Simulation summary

crystal  system  method  remark  thermochemical threshold energy at 0 K [eV]
gas-phase dissociative electron attachment e⁻ + SnH3(iPr) → SnH2(iPr)⁻ + H  -  ωB97M-V//ωB97X-D3(BJ)  not checked against measurements  1.42
dissociative electron ionisation of an isolated CF3CHO molecule into CF2CHO⁺, atomic fluorine and 2 outgoing electrons  parent molecule: trifluoroacetaldehyde  ωB97M-V//ωB97X-D3(BJ)  -  13.97
PCl(SH)⁻ formation by electron attachment to gas-phase PCl2(SH) with loss of a neutral chlorine atom  -  PBE0-D3(BJ)//ωB97X-D3(BJ)  not checked against measurements  1.56
gas-phase dissociative ionization e⁻ + ZnMe(vinyl) → ZnMe + C2H3⁺ + 2 e⁻  -  PBE0-D3(BJ)//ωB97X-D3(BJ)  not checked against measurements  12.04
the gas-phase dissociative ionization e⁻ + SiPhF3 → SiF3⁺ + Ph + 2 e⁻  -  ωB97M-V//ωB97X-D3(BJ)  not checked against measurements  13.78
appearance of H⁺ from gaseous ZnHCl under electron impact (co-products: ZnCl + 2 e⁻)  -  PBE0-D3(BJ)//ωB97X-D3(BJ)  not checked against measurements  16.88
dissociative electron capture by gaseous IrOI to give IrO + I⁻  -  B2GP-PLYP-D3(BJ)//ωB97X-D3(BJ)  not checked against measurements; a ground state's spin is unsure  -0.02
dissociative electron ionisation of an isolated InF3(CO) molecule into InF2(CO)⁺, atomic fluorine and 2 outgoing electrons  -  PBE0-D3(BJ)//ωB97X-D3(BJ)  not checked against measurements  12.67